First-principles data

Cu2O(100) with 5.6 bridging OH per nm² (a model of copper's native oxide) versus amorphous SiO2 with 4.1 OH per nm², initial uptake of tricarbonyl(trimethylenemethane)ruthenium after the inhibitor butylphosphonic acid (100 Pa; a full layer wherever it stays), precursor at 10 Pa by transition-state theory on optB88-vdW//r2SCAN+rVV10 (no better than guessing on published processes) (remark: r2SCAN+rVV10 missed its lab check on sticking probabilities; first steps on ideal surfaces, not a film's selectivity; one patch of a glass that a learned potential made; the reference surface relaxed to a lower form; the slab has a lower form; this approach missed its lab check on selectivity; uptake on SiO2 may be too high; uptake on oxidised Cu may be too low) -> log₁₀ of the uptake-rate ratio of oxidized Cu to SiO2 at 150 °C -65.4, log₁₀ of the uptake-rate ratio of oxidized Cu to SiO2 at 250 °C -52.7, log₁₀ of the uptake-rate ratio of oxidized Cu to SiO2 at 350 °C -44.1